DFT results

When CoMoIrRh (Pmmm, orthorhombic) is calculated with PET-OMat-S (machine-learned potential), the bulk modulus is 255 GPa.
We ran HSE06 on NiTiO₃ (R32, rhombohedral) (R32 ordering, 88% unlike pairs) (remark: not the ground state) and found that its theoretical band gap is 3.0 eV.
We ran LDA on Ru₃Ga (Fm-3m, cubic) (lattice fixed to that of Co₃Ga) and found that its density of states within about 0.2 eV of the Fermi level is 1.057 states/eV per atom and its mean Fermi velocity is 2.268 10⁵ m/s.
When HfAlCN (P3m1) is calculated with HSE06, the theoretical band gap is 0.6 eV.
When KGaBr₆ (P1, triclinic) (-1% strain applied along the [001] axis) is calculated with PBEsol (remark: doubtful), the hole mass (harmonic mean over directions) is 2.706 m_e.
We ran r2SCAN on CoPtPb8 (C222) and found that its density of states within about 0.2 eV of the Fermi level is 0.582 states/eV per atom.
We ran r2SCAN on LuY2Fe9 (R-3m) and found that its density of states within about 0.4 eV of the Fermi level is 0.732 states/eV per atom, its spin polarisation near the Fermi level is -49.46 % and its largest spin moment on one atom is 2.467 μB.
We ran PET-OMAD-S (machine-learned potential) on Ti₂CoPd₂Si₄ (P-3m1, trigonal) (+0.8% strain applied along the [11-20] axis) and found that its energy relative to the unstrained cell is 0.328 meV/atom and its uniaxial stress, positive in tension is 1.000 GPa.
When double perovskite Sr₂AlNbO₆ is calculated with HISS, the theoretical band gap is 5.4 eV.
When Pb5CdS3Te3 (P3m1) is calculated with HSE06, the theoretical smallest direct gap is 0.725 eV and the median energy of the optical transitions is 2.849 eV.
We ran PBEsol on LuMnRuGe₂ (I-4m2, tetragonal) and found that its density of states within about 0.2 eV of the Fermi level is 0.319 states/eV per atom, its spin polarisation near the Fermi level is 21.46 % and its largest spin moment on one atom is 2.671 μB.
When TaCu2 (I4/mmm) is calculated with r2SCAN, the bulk modulus is 180 GPa.